First-principles data

hydroxylated α-Al2O3(0001), with 15.3 bridging OH per nm², reaction O-H* + Ge(OMe)4 → O-Ge(OMe)3* + MeOH (first ligand exchange), 1.37 nm² cell by r2SCAN+rVV10 → top of the slab's occupied states referenced to vacuum before the step -5.57 eV, vacuum-referenced LUMO level of the slab prior to the reaction -0.60 eV, highest occupied orbital energy E_HOMO of the reacted slab (vacuum level at zero, any gaseous product desorbed) -5.39 eV, E_LUMO of the reacted slab vs. vacuum (any gas-phase product removed) -0.65 eV
reaction Al(CH3CH(CH2)CH3)2(MeCp)* → Al(CH3CH(CH2)CH3)2* + (MeCp)* on Al-terminated D023-ZrAl3(110) by optB88-vdW//rev-vdW-DF2 (remark: the same calculation in rev-vdW-DF2 missed its lab check) → Ea from the adsorbed reactant 0.15 eV, saddle-point energy with respect to the gaseous reactant -1.27 eV
4H-SiC:Se (P63mc, [Se] = 1.3×10²¹ cm⁻³, 2.78% of Si sites), uncharged dopants in a regular array, each on a quasi-cubic site next to 4 carbon atoms, r2SCAN lattice as before doping, 3m symmetry at the dopant, SOC ignored by LAK on r2SCAN geometries (remark: not checked against measurements; another form is close in energy, and other methods may prefer it) → doping-induced shift of the lowest level of the split conduction band edge -0.243 eV, unfolding weight of the lowest-energy CBM sublevel 68 %, E(2nd-lowest split CBM level, doped) − E_CBM(undoped) 0.311 eV, fraction of conduction-band-edge spectral weight in the second lowest of the split levels 19 %
RhSi in Pnma, no. 62, P bound to the Si vacancy, P coordinated by 6 Rh and 2 Si, vacancy formation energy included, P referenced to P2 gas and removed Si to elemental Si by PBEsol on rescaled r2SCAN geometries (remark: not checked against measurements) → heat of solution without zero-point correction -0.89 eV, solution energy with zero-point vibrational energy (ZPVE) evaluated at the r2SCAN level -0.86 eV